DFT results

PET-MAD-S 1.6 (machine-learned potential) run on Cd₆S₄TeSe in Cm finished: E_form = -0.65 eV per atom